Computed values

compound & space group & functional & remark & result \\
\hline
BaPd$_{2}$Se$_{4}$ & P2$_{1}$/m, no. 11 & r²SCAN + spin-orbit coupling & - & valence-band spin splitting Δ$_{v}$ 0.00 meV; coefficient α of the SOC-induced valence-band spin splitting 0.00 eV Å; magnitude of the conduction-band spin splitting 0.00 meV; conduction-band spin-splitting constant α 0.00 eV Å \\
ZrIrAl5 & P4/mmm & DFT-r2SCAN & - & intensity reflection coefficient at 450 nm 49 %; intensity reflection coefficient at 550 nm 48 %; intensity reflection coefficient at 633 nm 51 %; intensity reflection coefficient at 650 nm 51 % \\
Sr$_{2}$FeO$_{3}$Br & P4/nmm, no. 129 & r²SCAN+U+rVV10 shifted to the HSE06 gap & - & n(E ⊥ c) at 589 nm 2.03; n$_{c}$(589 nm) 2.00 \\
AlTeSe$_{4}$ & P2/m, no. 10 & r²SCAN+rVV10 & - & mean Bader atomic volume of aluminum 5.5 Å³; mean Bader atomic volume of tellurium 20.6 Å³; mean Bader atomic volume of selenium 30.7 Å³ \\
C$_{16}$H$_{14}$O$_{2}$ & P2$_{1}$, no. 4 & r²SCAN+rVV10 & - & conduction-band effective mass along the bc-plane normal 4.1 m_0; electron effective mass along b 13 m_0; electron effective mass along the c axis 24 m_0 \\
Mg$_{2}$Au$_{4}$Zn & C2/m, no. 12 & DFT-r2SCAN & - & mean Bader atomic volume of magnesium 5.9 Å³; mean Bader atomic volume of gold 26.3 Å³; mean Bader atomic volume of zinc 12.2 Å³ \\
cubic strontium magnesium molybdenum oxide & - & DFT-r2SCAN & - & average QTAIM charge of Sr 1.65 e; average QTAIM charge of Mg 1.76 e; average QTAIM charge of Mo 2.88 e; average QTAIM charge of O -1.32 e \\
TlIn2NpBr6 & R3 & r²SCAN+rVV10 & - & site-resolved magnetic moment (Np) 3.75 μ_B \\
CoPd4Au & Pmmm & DFT-r2SCAN & - & number of electrons in occupied 3d states per Co atom 7.5; occupied Co 3d band centre relative to E$_{F}$ -2.80 eV; number of electrons in occupied 4d states per Pd atom 9.4; occupied Pd 4d band centre relative to E$_{F}$ -2.52 eV; number of electrons in occupied 5d states per Au atom 9.7; occupied Au 5d band centre relative to E$_{F}$ -4.14 eV \\
ScCrSi & Pnma & DFT-r2SCAN & - & 3d-projected local density of states at the Fermi level per eV per scandium atom 0.44; 3d-projected local density of states at the Fermi level per eV per chromium atom 0.33; 3p-projected local density of states at the Fermi level per eV per silicon atom 0.13 \\
Co$_{7}$Ga & Fm-3m, no. 225 & DFT-r2SCAN & - & V$_{zz}$ at the Ga nucleus 0.00 ×10²¹ V/m² \\
La$_{6}$BiAs$_{2}$S$_{3}$ & C2/m, no. 12 & r²SCAN+rVV10 & - & electronic density of states at the Fermi level N(E$_{F}$) 0.39 per eV per atom \\
SnTcF$_{6}$ & R-3, no. 148 & DFT-r2SCAN & - & average volume per atom 16.2 Å³ per atom \\
Na$_{5}$AgO$_{4}$ & C2/m, no. 12 & DFT-r2SCAN & - & energy above the convex hull 0.0 meV atom⁻¹; cohesive energy 3.15 eV/atom; density ρ 3.26 g/cm³ \\
NaTh$_{2}$P$_{3}$ & Immm, no. 71 & r²SCAN+rVV10 & - & electron density-of-states effective mass 0.41 m_0; conduction band effective density of states N$_{c}$ at 300 K 6.5e+18 per cm³; gap to the next-higher conduction band 1.29 eV; m$_{h}$ 0.58 m_0; m$_{dh}$* 1.7 m_0; N$_{v}$ at 300 K 5.7e+19 per cm³ \\
K$_{2}$ScSbTe$_{4}$ & P2/m, no. 10 & r²SCAN+rVV10 & - & formation enthalpy -1.05 eV/atom \\
KCrP2Se5S2 & C2 & r²SCAN+rVV10 & - & average volume per atom 26.2 Å³ per atom \\
K$_{2}$CeBiSe$_{4}$ & P2/m, no. 10 & r²SCAN+rVV10 & - & distance between the nearest bismuth and selenium atoms 2.96 angstrom; distance between the nearest cerium and selenium atoms 2.98 angstrom; distance between the nearest potassium and selenium atoms 3.29 angstrom \\
Zr$_{5}$Al$_{3}$C & P6$_{3}$/mcm, no. 193 & DFT-r2SCAN & - & intensity reflection coefficient at 450 nm 51 %; intensity reflection coefficient at 550 nm 50 %; intensity reflection coefficient at 633 nm 53 %; intensity reflection coefficient at 650 nm 55 % \\
PdAg$_{2}$Au$_{8}$ & C2/m, no. 12 & DFT-r2SCAN & - & stiffness matrix element C$_{44}$ 38.9 GPa; stiffness matrix element C$_{55}$ 19.7 GPa; stiffness matrix element C$_{66}$ 36.7 GPa; stiffness matrix element C$_{15}$ -9.5 GPa; stiffness matrix element C$_{25}$ -0.8 GPa; stiffness matrix element C$_{35}$ 8.9 GPa \\
Sc$_{2}$RhPuO$_{8}$ & Cmmm, no. 65 & r²SCAN+U & - & formation enthalpy -2.69 eV/atom \\
Ba$_{4}$AgBi & C2/c, no. 15 & DFT-r2SCAN & - & formation enthalpy -0.52 eV/atom \\
TbNiGe & Pnma, no. 62 & DFT-r2SCAN & - & color coordinate L* 71; a* 2; CIELAB b* (+ yellow, − blue) 2; C* 3 \\
CsFeUN$_{3}$ & P2$_{1}$/m, no. 11 & DFT-HSE06 & - & calculated E$_{g}$^dir 1.48 eV \\
C$_{18}$H$_{32}$Cl$_{2}$N$_{12}$O$_{4}$Zn & P-1, no. 2 & r²SCAN+rVV10 & - & average volume per atom 9.6 Å³ per atom \\
CaYS$_{2}$ & P4/mmm, no. 123 & DFT-r2SCAN & metallic, and in good metals electrons carry most of the heat & electronic thermal conductivity from the Wiedemann–Franz law at 300 K 40 W/mK; B/G 1.51; longitudinal sound velocity 6.44 km/s; transverse sound velocity 3.82 km/s; mean acoustic wave velocity 4.23 km/s; Debye temperature θ$_{D}$ 451 K; κ$_{min}$ 1.0 W/mK \\
CuPdZr2F11 & C2/m & DFT-r2SCAN & - & mean Bader atomic volume of copper 12.7 Å³; mean Bader atomic volume of palladium 16.1 Å³; mean Bader atomic volume of zirconium 9.6 Å³; mean Bader atomic volume of fluorine 15.1 Å³ \\
AgCd$_{3}$PS$_{6}$ & Cc, no. 9 & DFT-r2SCAN & - & electron effective mass 0.43 m_0 \\
Cs$_{2}$Li$_{2}$PaTe$_{4}$ & C2/m, no. 12 & r²SCAN+rVV10 & - & B/G 1.74; longitudinal sound velocity 2.88 km/s; transverse sound velocity 1.64 km/s; mean acoustic wave velocity 1.82 km/s; Debye temperature θ$_{D}$ 165 K; κ$_{min}$ 0.32 W/mK \\
K3InF7 & Cm & DFT-r2SCAN & - & magnetic moment 0.09 μB/atom \\
Ba$_{2}$PtGa$_{7}$ & P-4m2, no. 115 & DFT-r2SCAN & - & V$_{zz}$ at the Ba nucleus -2.04 ×10²¹ V/m²; EFG asymmetry parameter η at the Ba site 0.02; Ba NQCC (absolute value) 11.6 MHz; highest Ba NQR frequency 5.82 MHz \\
Sn2SF2 & C2/m & DFT-HSE06 & - & calculated band gap 2.10 eV \\